Simulation summary

AgCaZn in Pnma by r2SCAN meta-GGA -> bulk modulus 53 GPa